DFT results

DFT-HSE06 predicts that FeIr4In3 (No. 123) has a calculated VBM–CBM gap of 0.00 eV. DFT-HSE06 gives FeCo10Ni (No. 25) (remark: doubtful: the cell isn't fully relaxed) a calculated VBM–CBM gap of 0.00 eV. When Cu2ZnSiTe4 (stannite, I-42m) is measured, the band gap is 1.47 eV (300 K, direct). DFT-PBEsol predicts that Cu2ZnSiTe4 (No. 39) has a calculated VBM–CBM gap of 0.00 eV. revPBE0 gives Cd3Hg2S4Te (No. 44) a calculated VBM–CBM gap of 1.45 eV.